{"compound": "Zn2Si2PSb2As", "space_group": "P1", "method": "DFT (r2SCAN)", "volume [Å³ per atom]": 23.7}
{"compound": "C6H16CoN10O8", "space_group": "P-1", "system": "(001) biaxial strain, ε = +2.4%", "method": "rVV10", "net magnetic moment [μB per atom]": 0.07}